orthorhombic nickel sulfide (Ni3S) [Cmcm], +3% biaxial strain in the (001) plane
functional: PET-OMat-S (machine-learned potential)
elastic strain energy: 12.10 meV atom⁻¹
mean in-plane stress (negative in compression): 5.124 GPa

alpha-Si3N4 [P31c], +3% biaxial strain in the (11-20) plane
functional: GFN1-xTB (tight binding)
elastic strain energy: 21.95 meV atom⁻¹
mean in-plane stress (negative in compression): 9.980 GPa

hexagonal yttrium nitride (YN) [P63/mmc], +3% shear strain between [1-100] and [11-20]
functional: PET-MAD-S 1.6 (machine-learned potential)
elastic strain energy: 0.972 meV atom⁻¹
τ_shear: 0.634 GPa

rhombohedral Al3 As5 B2 [R3m], -1.2% biaxial strain in the (10-10) plane
functional: DFT (PBEsol)
elastic strain energy: 3.402 meV atom⁻¹
mean in-plane stress (negative in compression): -2.423 GPa

orthorhombic K2 Li1 Na1 S1 Se1 [Pmm2], +1% biaxial strain in the (100) plane
functional: PET-MAD-S 1.6+D3(BJ) (machine-learned potential)
elastic strain energy: 0.857 meV atom⁻¹
mean in-plane stress (negative in compression): 0.549 GPa

rhombohedral Al7 As2 Sb5 [R3m], -1% uniaxial strain along [11-20]
functional: r2SCAN meta-GGA
elastic strain energy: 0.798 meV atom⁻¹
σ (uniaxial, tension positive): -0.933 GPa

Na2GeMoN4 [I-4], -0.8% uniaxial strain along [001]
functional: PET-OMat-S+D3(BJ) (machine-learned potential)
elastic strain energy: 0.164 meV atom⁻¹
σ (uniaxial, tension positive): -0.463 GPa

monoclinic sodium magnesium zirconium selenide (Na2MgZrSe4) [P2/m], +1% biaxial strain in the (010) plane, other dimensions held
functional: DFT (PBEsol)
elastic strain energy: 1.393 meV atom⁻¹
mean in-plane stress (negative in compression): 0.962 GPa

SrMgAg5 [I-4m2], -0.75% uniaxial strain along [001]
functional: PET-OMAD-S (machine-learned potential)
elastic strain energy: 0.375 meV atom⁻¹
σ (uniaxial, tension positive): -0.816 GPa

orthorhombic barium strontium oxide (Ba2SrO3) [Immm], +1.5% uniaxial strain along [010]
functional: SevenNet-0 (machine-learned potential)
elastic strain energy: 1.161 meV atom⁻¹
σ (uniaxial, tension positive): 1.180 GPa

cadmium telluride (CdTe), +2.25% shear strain between [001] and [110]
functional: bond-order (force field)
elastic strain energy: 1.064 meV atom⁻¹
τ_shear: 0.445 GPa

L11 PtCu, +3% biaxial strain in the (11-20) plane
functional: MEAM (force field)
elastic strain energy: 19.12 meV atom⁻¹
mean in-plane stress (negative in compression): 7.208 GPa

CrB-type YGe [Cmcm], -3.6% uniaxial strain along [100], other dimensions held
functional: optB88-vdW
remark: doubtful
elastic strain energy: 14.36 meV atom⁻¹

ceria (CeO2) [Fm-3m], +1.5% shear strain between [001] and [110]
functional: r²SCAN+D3(BJ)
elastic strain energy: 0.535 meV atom⁻¹
τ_shear: 0.864 GPa

palmierite-type Ba3Nb2O8 [R-3m], -1% biaxial strain in the (10-10) plane
functional: DFT (PBEsol)
elastic strain energy: 1.556 meV atom⁻¹
mean in-plane stress (negative in compression): -1.482 GPa

orthorhombic Pt-Au-Zn-Hg compound Pt3Au6ZnHg2 [Cmm2], +2% biaxial strain in the (100) plane, other dimensions held
functional: PET-OMat-S (machine-learned potential)
elastic strain energy: 10.47 meV atom⁻¹
mean in-plane stress (negative in compression): 4.449 GPa

orthorhombic Ag2 Cd1 Pb1 S2 Se2 [Fmm2], +2.4% shear strain between [100] and [010]
functional: MACE-MPA-0 (machine-learned potential)
elastic strain energy: 0.182 meV atom⁻¹
τ_shear: 0.087 GPa

monoclinic palladium selenide (PdSe2) [P21/c], -2% biaxial strain in the (001) plane
functional: DFT-LDA
elastic strain energy: 13.35 meV atom⁻¹
mean in-plane stress (negative in compression): -1.851 GPa

In3AlP4 [R3m], +1.5% shear strain between [11-20] and [0001]
functional: DFT (PBEsol)
elastic strain energy: 0.515 meV atom⁻¹
τ_shear: 0.457 GPa

Pb3SnS4 [R-3m], +2.4% biaxial strain in the (0001) plane
functional: DFT (PBEsol)
elastic strain energy: 7.218 meV atom⁻¹
mean in-plane stress (negative in compression): 1.871 GPa

orthorhombic strontium cadmium oxide (Sr2CdO3) [Imm2], +1.6% biaxial strain in the (001) plane
functional: SevenNet-l3i5 (machine-learned potential)
elastic strain energy: 4.289 meV atom⁻¹
mean in-plane stress (negative in compression): 2.562 GPa

orthorhombic Mn-Ir compound MnIr2 [Cmmm], +1.2% uniaxial strain along [010]
functional: SevenNet-l3i5 (machine-learned potential)
elastic strain energy: 1.516 meV atom⁻¹
σ (uniaxial, tension positive): 3.043 GPa

monoclinic S2 Se1 Te2 Zn5 [Cm], +2% biaxial strain in the (001) plane
functional: r²SCAN+rVV10
elastic strain energy: 5.600 meV atom⁻¹
mean in-plane stress (negative in compression): 1.897 GPa

trigonal magnesium zinc telluride (Mg5ZnTe6) [P-31m], +1% uniaxial strain along [0001]
functional: SG4
elastic strain energy: 0.625 meV atom⁻¹
σ (uniaxial, tension positive): 0.813 GPa